We ran r2SCAN on cadmium zinc oxide (Cd4ZnO5) [I4] and found that its hole effective mass mh* in the (001) plane is 0.89 m_0 and its hole effective mass along c is 2.4 m_0.
When cesium strontium plutonium chloride (CsSrPuCl6) [P-31c] is calculated with r2SCAN+U, the magnetic moment at the Pu site is 4.72 Bohr magnetons.
We ran r2SCAN+rVV10 on rubidium lithium indium phosphide (Rb2LiInP2) [Ibam] and found that its electric field gradient Vzz at Rb is -1.30 ×10²¹ V/m², its quadrupole asymmetry parameter for rubidium is 0.86, its magnitude of the Rb quadrupole coupling constant is 4.19 MHz, its highest NQR transition frequency for Rb is 2.33 MHz, its electric field gradient Vzz at Li is 0.093 ×10²¹ V/m² and its quadrupole asymmetry parameter for lithium is 0.80.
When MgAlO(AsO4) [C2/c] is calculated with HSE06, the theoretical minimum direct band gap is 4.70 eV and the theoretical band gap including spin-orbit coupling is 4.51 eV.
We ran r2SCAN on MgAl2TeO6 [C2/c] and found that its electron occupation of the 2p subshell per oxygen atom is 5.2 and its oxygen 2p band centre (filled states only, valence band top at zero) is -3.08 eV.
We ran r2SCAN+U on FeGeSbO6 [P42nm] and found that its separation of the two highest valence bands in the VBM spin channel is 0.26 eV.
When the Sc-Hf-Zn compound ScHf3Zn4 [Pmmm] is calculated with r2SCAN, the ε1 at 633 nm is 4.2 and the imaginary relative permittivity (2nk) at 633 nm is 25.
We ran r2SCAN on NaNp2F9 [Pnma] and found that its electron effective mass along [001] is 11 m_0, its electron effective mass me* along the a direction is 18 m_0 and its electron effective mass along the b axis is 22 m_0.
We ran r2SCAN+rVV10 on indium tantalum selenide (InTa2Se4) [Imm2] and found that its single-crystal elastic constant C11 is 140 GPa, its single-crystal elastic constant C12 is 14.9 GPa, its single-crystal elastic constant C13 is 38.7 GPa, its single-crystal elastic constant C22 is 69.1 GPa, its single-crystal elastic constant C23 is 12.6 GPa and its single-crystal elastic constant C33 is 137 GPa.
When Cr4ZnC2As [P-6m2] is calculated with r2SCAN, the resistivity–mean free path product along the worst axis is 505 ×10⁻¹⁶ Ω m².
When NaEuCoH6 [F-43m] is calculated with r2SCAN, the σ_abs/V for a small spherical nanoparticle in water at λ = 400–700 nm is 2.4 μm²/μm³ and the σ_abs/V for a small spherical nanoparticle in water at λ = 700–1350 nm is 4.6 μm²/μm³.
When Pb2AsI [R-3m] is calculated with r2SCAN+rVV10, the interband contribution to ε2 at 0.5 eV is 1.1, the interband contribution to ε2 at 0.75 eV is 1.9, the interband contribution to ε2 at 1 eV is 3.2, the interband contribution to ε2 at 1.25 eV is 5.8, the interband contribution to ε2 at 1.5 eV is 9.3 and the interband contribution to ε2 at 2 eV is 18.
We ran r2SCAN+rVV10 on strontium lanthanum selenide (Sr4LaSe5) [I4/mmm] and found that its formation energy per atom is -2.3 eV/atom.
We ran r2SCAN on La2YbSi2 [P4/mbm] and found that its mean atomic volume is 27 Å³/atom.
We ran r2SCAN+rVV10 on La3GeSe2 [Immm] and found that its unscreened Drude plasma energy is 3.44 eV, its lowest principal unscreened plasma frequency is 3.29 eV, its first (lowest) plasmon energy is 11.78 eV, its solar absorptance at zero transmittance is 65 %, its visible light transmittance of a 10 nm film is 52 % and its hyperbolic bandwidth is 0.00 eV.
We ran r2SCAN+rVV10 on La4PTe2Se [P2/m] and found that its D(EF) is 0.45 per eV per atom.
We ran r2SCAN on PaGeO4Br [C2/m] and found that its valence-band separation Ev1 − Ev2 is 0.39 eV.
When gunningite (ZnSO4·H2O) is calculated with r2SCAN, the mean Zn Bader volume is 8.7 Å^3, the mean H Bader volume is 1.6 Å^3, the mean S Bader volume is 3.4 Å^3 and the mean O Bader volume is 14.7 Å^3.
We ran r2SCAN+rVV10 on La6Bi2TeSe3 [C2/m] and found that its nearest-neighbour La–Se distance is 3.07 angstrom, its nearest-neighbour La–Bi distance is 3.24 angstrom and its nearest-neighbour La–Te distance is 3.26 angstrom.
When the Y-Cu-Au compound Y2CuAu [Amm2] is calculated with r2SCAN, the single-crystal elastic constant C11 is 116 GPa, the single-crystal elastic constant C12 is 59.4 GPa, the single-crystal elastic constant C13 is 71.3 GPa, the single-crystal elastic constant C22 is 95.6 GPa, the single-crystal elastic constant C23 is 70.3 GPa and the single-crystal elastic constant C33 is 113 GPa.
When the Co-Zn-Sn compound CoZnSn [Cmcm] is calculated with r2SCAN, the magnitude of the Zn quadrupole coupling constant is 26.1 MHz, the highest NQR transition frequency for Zn is 7.68 MHz, the electric field gradient Vzz at Sn is -9.75 ×10²¹ V/m² and the quadrupole asymmetry parameter for tin is 0.13.
When eta-Ta2N3 is calculated with r2SCAN, the interband contribution to ε2 at 0.5 eV is 8.5, the interband contribution to ε2 at 0.75 eV is 6.3, the interband contribution to ε2 at 1 eV is 2.3, the interband contribution to ε2 at 1.25 eV is 2.0, the interband contribution to ε2 at 1.5 eV is 10 and the interband contribution to ε2 at 2 eV is 6.8.
We ran r2SCAN on ZnGa5Al4 [C2/m] and found that its interband contribution to ε2 at 0.5 eV is 162, its interband contribution to ε2 at 0.75 eV is 95, its interband contribution to ε2 at 1 eV is 65, its interband contribution to ε2 at 1.25 eV is 53, its interband contribution to ε2 at 1.5 eV is 44 and its interband contribution to ε2 at 2 eV is 34.
When HP-Bi2O3 is calculated with r2SCAN shifted to the HSE06 gap, the theoretical onset energy in excess of the band gap Eg is 0.16 eV, the photon energy at which the direct absorption coefficient reaches 10 μm⁻¹ is 3.66 eV, the linear absorption coefficient (direct transitions, 589 nm) is 0.00 per μm and the limiting efficiency of a 0.5-micrometre-thick solar cell based on the direct absorption spectrum is 7.2 %.